First-principles data

monoclinic indium gallium aluminum sulfide (InGa2AlS6) [C2/c, no. 15] / SCAN+rVV10 / calculated band gap: 1.7 eV
tetragonal TaNbW2 intermetallic [P4/mmm, no. 123], (110) face, slab thickness = 6.8 Å / HSEsol+SOC / calculated band gap: 0.0 eV
monoclinic GeSi [P2_1, no. 4] / PBE0 / calculated band gap: 1.6 eV [experiment: Si0.5Ge0.5 (alloy, amorphous): optical gap 1.45 eV (film, hydrogenated a-Si,Ge:H, about 50 at.% Ge, glow discharge, Tauc plot)]
monoclinic zirconium chromium tantalum carbide (ZrCrTa2C4) [C2/m, no. 12] / hybrid DFT (HSE06) / calculated band gap: 0.0 eV